Computed values

Compound; System; Functional; Remark; Result
electron-attachment-induced cleavage of vapor-phase ZrOI₂ into neutral ZrI₂ and the atomic oxygen anion; -; B2GP-PLYP-D3(BJ)//ωB97X-D3(BJ); not checked against measurements; thermodynamic threshold energy at 0 K 6.37 eV
neutral H atom interacting with a neutral Si atom in vacuum; lowest electronic state obtained, classical binary collision, repulsive part of the potential only, energy in the centre-of-mass frame; scalar-relativistic r²SCAN; not checked against measurements; "momentum-transfer cross section at 100 eV 0.697 Å²; momentum-transfer cross section at 300 eV 0.246 Å²; momentum-transfer cross section at 1000 eV 0.0682 Å²"
interstitial O near the interface of amorphous HfO2 on amorphous InGaZn4O7; 1.9 Å into the amorphous HfO2 from interface 1, bonded to 2 Hf + 1 O at charge +2, bonded to 4 Hf at charge -2; r2SCAN meta-GGA; "one site in one model; the glass itself may hold the carrier; the same calculation in HSE06 missed its lab check"; "+1/0 trap level above the valence band edge of amorphous InGaZn₄O₇ 0.27 eV; 0/-2 trap level above the valence band edge of amorphous InGaZn₄O₇ 0.85 eV"
amorphous In-Ga oxide (In:Ga = 1:2); "Ga atom (bonded to 4 O; to 5 O without the defect; 2.21 Å from the defect) at an O vacancy holding one H (charge -1; as H on metal; the missing O was bonded to 1 In and 3 Ga; nearest metals In at 2.0 Å, Ga at 2.1 Å, Ga at 2.2 Å, Ga at 2.4 Å and Ga at 3.2 Å)"; LAK on r²SCAN geometries; "such values missed their lab check; a learned potential made the glass; metals trap two of the electrons, and in HSE06 such forms are almost never as stable as charge +1"; gallium-71 quadrupolar coupling C_Q -19.4 MHz